crystal & symmetry & system & theory & result \\
\hline
reactant-side complex (gas-phase ligand exchange, W(CH₃)₃Cl₃ + Al(CH₃)₃ → W(CH₃)₄Cl₂ + Al(CH₃)₂Cl) & - & in the singlet electronic state & ωB97X-D3(BJ) & entropy minus the summed entropies of the isolated reactants, all at 1 bar and 298 K -174.3 J/(mol K); Hirshfeld charge of the first reactant fragment 0.27 e \\
rhombohedral bismuth telluride & No. 166 & zinc at an interstitial site (Znᵢ) & r²SCAN+rVV10 & nearest-neighbour distance d_NN of Zn (neighbour: Te), charge +2 2.57 Å \\